Calculated properties

Crystal & Symmetry & Case & Method & Result \\
\hline
MoSeTe & P63mc & - & optB88-vdW & bulk modulus B0 43 GPa \\
Co3NiSi8 & Cmmm & - & revPBE & volume per atom 13.2 Å3/atom \\
arsenopyrite iron sulfarsenide & - & -3% biaxial strain parallel to (100), zero out-of-plane strain & optB88-vdW & electron effective mass m* 2.41 m₀ \\
Cu2SnHfO4 & Cm & - & LDA & volume per atom 13.0 Å3/atom \\